r2SCAN+rVV10 gives O-vacancy defect near the interface of an amorphous HfO$_{2}$ film on amorphous InGaZnO$_{4}$ (0.7 Å into the amorphous HfO2 from interface 2, total charge 0, reaction: the O vacancy + H2 → 2 H on its cations) (remark: one path at one site in one model; a lower spin state wasn't relaxed; not checked against measurements) an energy of the transition state relative to the neutral site alone and H2 in the gas of 0.68 eV.
r2SCAN gives a regular Al-O bond near the interface of amorphous Al2O3 on amorphous InGaZn4O7 (1.3 Å into the amorphous Al2O3 from interface 2, total charge 0, reaction: Al-O + H2 → Al-H + H-O) (remark: one path at one site in one model; more than one step, with one saddle converged; not checked against measurements) an energy of the transition state relative to the neutral site alone and H2 in the gas of 2.98 eV.
r2SCAN predicts that an O vacancy near the interface of amorphous Al2O3 on bixbyite In2O3(001) (4.7 Å into the bixbyite In2O3 from interface 1, total charge 0, reaction: the O vacancy + H2 → 2 H on its cations) (remark: one path at one site in one model; an end point may not be fully relaxed; not checked against measurements) has an energy of the transition state relative to the neutral site alone and H2 in the gas of 1.76 eV and an energy of the final state relative to the neutral site alone and H2 in the gas of 0.42 eV.
HSE06 predicts that an O vacancy near the interface of amorphous HfO2 on amorphous SiO2 (2.0 Å into the amorphous HfO2 from interface 1, total charge 0, reaction: among the atoms of the O vacancy + H2, a step that breaks Hf-H, Hf-O, Hf-H, Hf-O, Hf-O and Hf-H and forms Hf-O, Hf-H, Hf-O, Hf-O, Hf-O, Hf-O, Hf-H, Hf-H and O-Si) (remark: one path at one site in one model; a more direct path may be much lower; may include a change elsewhere in the stack; not checked against measurements) has an energy of the transition state relative to the neutral site alone and H2 in the gas of -0.24 eV.
RPBE predicts that O-vacancy defect near the interface of an amorphous HfO$_{2}$ film on amorphous In$_{3}$GaZn$_{2}$O$_{8}$ (0.5 Å into the amorphous In3GaZn2O8 from interface 2, total charge 0, reaction: the O vacancy + H2 → 2 H on its cations) (remark: one path at one site in one model; may include a change elsewhere in the stack; not checked against measurements) has an energy of the transition state relative to the neutral site alone and H2 in the gas of 2.19 eV and an energy of the final state relative to the neutral site alone and H2 in the gas of 1.43 eV.
HSE06 gives O-vacancy defect near the interface of an amorphous HfO$_{2}$ film on amorphous In$_{2}$O$_{3}$ (0.3 Å into the amorphous In2O3 from interface 2, total charge 0, reaction: the O vacancy + H2 → 2 H on its cations) (remark: one path at one site in one model; not checked against measurements) an energy of the transition state relative to the neutral site alone and H2 in the gas of 1.16 eV and an energy of the final state relative to the neutral site alone and H2 in the gas of 0.28 eV.
HSE06 predicts that a regular Si-N bond near the interface of nitrided SiO2 on the polar faces of 4H-SiC (0.3 Å into the amorphous SiO2 from interface 1, the Si face, (0001), of 4H-SiC against nitrided SiO2, total charge 0, reaction: Si-N + H2 → Si-H + H-N) (remark: one path at one site in one model; more than one step, with one saddle converged; not checked against measurements) has an energy of the transition state relative to the neutral site alone and H2 in the gas of 2.47 eV.
HSE06 predicts that a regular Al-O bond near the interface of Al2O3 on cation-terminated In0.5Ga0.5As(001) (1.3 Å into the amorphous Al2O3 from interface 1, the upper cation-terminated (001) face of In0.5Ga0.5As against Al2O3, total charge 0, reaction: among the atoms of Al-O + H2, a step that breaks Ga-O, O-Al, O-Al and H-H and forms Ga-H, In-O and O-H) (remark: one path at one site in one model; a more direct path may be much lower; not checked against measurements) has an energy of the transition state relative to the neutral site alone and H2 in the gas of 2.19 eV.
RPBE gives O vacancy close to the Si(001)/SiO$_{2}$ interface (0.0 Å into the Si from interface 1, total charge 0, reaction: Si-Si + H2 → Si-H + H-Si) (remark: one path at one site in one model; not checked against measurements) an energy of the transition state relative to the neutral site alone and H2 in the gas of 2.47 eV.
HISS predicts that O-vacancy defect near the interface of an amorphous HfO$_{2}$ film on amorphous InGa$_{3}$Zn$_{2}$O$_{8}$ (0.2 Å into the amorphous HfO2 from interface 1, total charge 0, reaction: the O vacancy + H2 → 2 H on its cations) (remark: one path at one site in one model; may include a change elsewhere in the stack; not checked against measurements) has an energy of the transition state relative to the neutral site alone and H2 in the gas of 1.49 eV.
RPBE predicts that an O vacancy near the interface of Al2O3 on GaN(0001) (2.7 Å into the amorphous Al2O3 from interface 1, the Ga face, (0001), of GaN against Al2O3, total charge 0, reaction: the O vacancy + H2 → 2 H on its cations) (remark: one path at one site in one model; not checked against measurements) has an energy of the transition state relative to the neutral site alone and H2 in the gas of 1.79 eV and an energy of the final state relative to the neutral site alone and H2 in the gas of -0.06 eV.
HSE06 gives O-vacancy defect near the interface of an amorphous ZrO$_{2}$ film on amorphous Al$_{2}$O$_{3}$ (0.1 Å into the amorphous Al2O3 from interface 1, total charge 0, reaction: the O vacancy + H2 → 2 H on its cations) (remark: one path at one site in one model; the H2 is bound to the site; a doubtful saddle; no saddle lies above both ends; not checked against measurements) an energy of the transition state relative to the neutral site alone and H2 in the gas of 0.77 eV.